DFT results

Q: What does optB88-vdW//rev-vdW-DF2 give for the loss of one H atom from adsorbed CH3CH2I to the Ir(111) surface, leaving CH2CH2I* and H*, at a fluorine precoverage of 11.6 atoms per nm² (slab cell with a surface area of 1.03 nm²) (remark: the same calculation in rev-vdW-DF2 missed its lab check on clean surfaces' barriers)?
A: The activation energy from the adsorbed reactant is 1.07 eV, the reverse reaction barrier with respect to separately adsorbed products is 0.99 eV and the change in apparent activation energy relative to the clean surface, both measured from the gas phase is -0.49 eV.

Q: What does r2SCAN+rVV10//rev-vdW-DF2 give for the bond-breaking step HCOOH* → CHOH* + oxygen adatom on ruthenium (0001) with a preadsorbed CH3 density of 5.9 nm⁻² (slab cell with a surface area of 1.02 nm²) (remark: the same calculation in rev-vdW-DF2 missed its lab check on clean surfaces' barriers)?
A: The activation energy from the adsorbed reactant is 0.89 eV and the change in apparent activation energy relative to the clean surface, both measured from the gas phase is 0.55 eV.

Task: estimate the RPBE//rev-vdW-DF2 result for the bond-breaking step Mo(CH2CHCHCH2)3* → Mo(CH2CHCHCH2)2(CH2CHCCH2)* + hydrogen adatom on molybdenum (110) with a preadsorbed CO density of 9.1 nm⁻² (slab cell with a surface area of 1.75 nm²) (remark: the program warned about an electronic state; includes a transfer of charge that depends on the cell, and is probably overstated).
Answer: activation energy from the adsorbed reactant 3.90 eV

Q: What does rev-vdW-DF2 give for BH2OC(CF3)(CHC(CF3)(O))(a) → BHOC(CF3)(CHC(CF3)(O))(a) + H(a) on rhodium(211) (remark: this method missed its lab check; a lower, chelated state may have been missed)?
A: The activation energy from the adsorbed reactant is 0.18 eV.